First-principles data

Calculations on CaAlAs [I4/mmm, #139] with r2SCAN (remark: doubtful: the cell is unstable against strain in DFT) yield a c11 of 72.48 GPa, a c12 of 67.57 GPa, a c13 of 28.53 GPa, a c33 of 99.36 GPa and a c44 of 33.16 GPa.